Simulation summary

With LAK, we obtain for Hg4ZnSe2Te3 (R3m) (remark: doubtful: it includes the strain energy of another functional's geometry) a formation enthalpy of -0.12 eV per atom.